Computed values

Compound & Symmetry & Theory & Result \\
\hline
Ag3NiBr2F6 & C2/m & r2SCAN+U & Br quadrupolar coupling magnitude 218 MHz; highest zero-field quadrupole resonance frequency of the Br nuclei 119 MHz \\
Cs2CeGe2O6 & R-3m & r2SCAN+U & O quadrupolar coupling magnitude 5.25 MHz; highest zero-field quadrupole resonance frequency of the O nuclei 1.57 MHz \\
CuAu8Zn2 & C2/m & r2SCAN meta-GGA & Zn quadrupolar coupling magnitude 5.61 MHz; highest zero-field quadrupole resonance frequency of the Zn nuclei 1.60 MHz \\
Pd6Cu2Al & Fmmm & r2SCAN meta-GGA & Al quadrupolar coupling magnitude 1.80 MHz; highest zero-field quadrupole resonance frequency of the Al nuclei 0.538 MHz \\
Ba2Pt4Zn3In & P-4m2 & r2SCAN meta-GGA & In quadrupolar coupling magnitude 9.11 MHz; highest zero-field quadrupole resonance frequency of the In nuclei 1.52 MHz \\
CsZnF4 & C2/c & r2SCAN meta-GGA & Zn quadrupolar coupling magnitude 7.23 MHz; highest zero-field quadrupole resonance frequency of the Zn nuclei 2.06 MHz \\
NaZnAsO4 & P63 & r2SCAN meta-GGA & As quadrupolar coupling magnitude 9.45 MHz; highest zero-field quadrupole resonance frequency of the As nuclei 5.17 MHz \\
C28H24HgN2O2S2 & P-1 & r2SCAN+rVV10 & O quadrupolar coupling magnitude 8.70 MHz; highest zero-field quadrupole resonance frequency of the O nuclei 2.53 MHz; sulfur electric field gradient (Vzz) -22.1 ×10²¹ V/m²; asymmetry parameter of the electric field gradient at S 0.58; S quadrupolar coupling magnitude 37.0 MHz; highest zero-field quadrupole resonance frequency of the S nuclei 19.5 MHz \\
SrHfRh2 & P4/mmm & r2SCAN meta-GGA & Hf quadrupolar coupling magnitude 246 MHz; highest zero-field quadrupole resonance frequency of the Hf nuclei 52.7 MHz; rhodium electric field gradient (Vzz) 0.52 ×10²¹ V/m²; asymmetry parameter of the electric field gradient at Rh 0.00 \\
LaCu4AsP2 & P4/nmm & r2SCAN meta-GGA & Cu quadrupolar coupling magnitude 5.47 MHz; highest zero-field quadrupole resonance frequency of the Cu nuclei 2.77 MHz; phosphorus electric field gradient (Vzz) 8.11 ×10²¹ V/m²; asymmetry parameter of the electric field gradient at P 0.49 \\
SrNiIn4 & Cmcm & r2SCAN meta-GGA & Ni quadrupolar coupling magnitude 4.46 MHz; highest zero-field quadrupole resonance frequency of the Ni nuclei 2.24 MHz \\
La2ZnMoO6 & P-1 & r2SCAN+U & Zn quadrupolar coupling magnitude 8.03 MHz; highest zero-field quadrupole resonance frequency of the Zn nuclei 2.14 MHz; molybdenum electric field gradient (Vzz) -9.89 ×10²¹ V/m²; asymmetry parameter of the electric field gradient at Mo 0.14; Mo quadrupolar coupling magnitude 5.26 MHz; highest zero-field quadrupole resonance frequency of the Mo nuclei 1.57 MHz \\